DFT results

PBEsol predicts that HfHgLi4 in C2/m has a calculated electronic band gap of 0.00 eV.
HSE06 predicts that Al4GeSiO10 in Amm2 has a calculated maximum gap around the Fermi energy of 6.404 eV and a calculated electronic gap between occupied and empty levels of 6.404 eV.
PBEsol gives F substituting for O in NbO in Pm-3m (1 in 12) a ΔE_sub of 1.88 eV.
HSEsol predicts that Al7Rh8Sb in Cmmm (intermediate pair configuration) has an electronic density of states near the Fermi level (within about 0.4 eV) of 0.216 states/eV per atom.
r2SCAN+SOC gives the (311) surface plane of platinum (Pt) (9.5 Å thick film) an electronic density of states near the Fermi level (within about 0.2 eV) of 1.564 states/eV per atom.
PBEsol gives the Co3CuRu(11-20) surface in R3m (5.1 Å thick film) a workfunction of 4.52 eV.
PBEsol+DMFT predicts that CoSiY in P4/nmm has a max. long-lived d moment (PM state) of 0.157 μ_B, an instantaneous d-shell moment (maximum over sites) of 1.392 μ_B and a mass enhancement m*/m of 1.167.
mBEEF gives Ge7Ni12Pt2 in P-6 an electronic density of states near the Fermi level (within about 0.4 eV) of 0.441 states/eV per atom.
LDA gives Ba2O6SrTa in C2/m (remark: doubtful: it includes the strain energy of another functional's geometry) an enthalpy of formation of -3.21 eV per atom.
PBEsol predicts that neutral antisite Cu on the Sc sublattice (12-fold site) in Cu2Sc2Si3 in P2_1/m (28-site supercell, all Δμ = 0 relative to the elemental phases) has a defect formation energy of 3.04 eV.
PBEsol gives InLi4Sc3Te8 in C2/m an enthalpy of formation of -1.00 eV per atom.
HSE06 predicts that a neutral Li interstitial in Ge4O12TiZr in C2 (36-site supercell, all Δμ = 0 relative to the elemental phases) (remark: doubtful: it includes the strain energy of another functional's geometry) has a defect formation energy of -1.92 eV.